zinc silicon nitride (ZnSiN2) in I-42d, #122 by r2SCAN (remark: signs depend on the cell's orientation) -> piezoelectric modulus e14 0.44 C/m², piezoelectric modulus e36 0.30 C/m²
CaO3 in Aea2, #41 by r2SCAN (remark: signs depend on the cell's orientation) -> piezoelectric modulus e15 0.26 C/m², piezoelectric modulus e24 0.31 C/m², piezoelectric modulus e31 0.37 C/m², piezoelectric modulus e32 0.53 C/m², piezoelectric modulus e33 -0.71 C/m²
SiSeS in Ima2, #46 by r²SCAN+rVV10 and r²SCAN (remark: signs depend on the cell's orientation) -> piezoelectric modulus e15 -0.01 C/m², piezoelectric modulus e24 0.02 C/m², piezoelectric modulus e31 0.00 C/m², piezoelectric modulus e32 0.00 C/m², piezoelectric modulus e33 -0.02 C/m²
CuS3O9 in Cc by r²SCAN and HSE06 (remark: signs depend on the cell's orientation) -> piezoelectric modulus e31 0.05 C/m², piezoelectric modulus e32 0.03 C/m², piezoelectric modulus e33 -0.03 C/m², piezoelectric modulus e35 -0.10 C/m²
MgHgSe2 in Pmn2_1, #31 by r²SCAN+rVV10 and r²SCAN (remark: signs depend on the cell's orientation) -> piezoelectric modulus e15 -0.27 C/m², piezoelectric modulus e24 0.31 C/m², piezoelectric modulus e31 -0.33 C/m², piezoelectric modulus e32 0.30 C/m², piezoelectric modulus e33 0.13 C/m²
WMoSe4 in P-6m2, #187 by r²SCAN+rVV10 and r²SCAN (remark: signs depend on the cell's orientation) -> piezoelectric modulus e22 -0.43 C/m²
Co3Fe(PO4)4 in Pm, #6 by r²SCAN+U and HSE06 (remark: signs depend on the cell's orientation) -> piezoelectric modulus e11 0.15 C/m², piezoelectric modulus e12 0.00 C/m², piezoelectric modulus e13 0.01 C/m², piezoelectric modulus e15 0.08 C/m², piezoelectric modulus e24 -0.10 C/m², piezoelectric modulus e26 -0.06 C/m²
Cs3BiSe3 in P213 by r²SCAN+rVV10 and r²SCAN (remark: signs depend on the cell's orientation) -> piezoelectric modulus e14 0.01 C/m²